Simulation summary

Within PET-MAD-S 1.6 (machine-learned potential), CsRbAg2S2 (space group P4mm) is found to have a volume of 27 Å³ per atom. SiSn (space group R-3m, no. 166) (uniaxial strain ∥ [0001]: +1%) was studied in OFR2, where its volume equals 27 Å³ per atom.